With r2SCAN+rVV10, against HSE06's band edges, we obtain for tin replacing tellurium in ordered Hg0.25Zn0.75Te in Pmn2_1 a donor energy level below the bottom of the conduction band of 1.37 eV, an acceptor charge transition level referenced to the VBM of 0.82 eV and a deepest defect transition level, from the nearer of the VBM and CBM of 0.82 eV.
Calculations on the (10-11) surface of TiV3C2As2 in P3m1 with PBEsol yield a surface formation energy of 2.09 J/m2.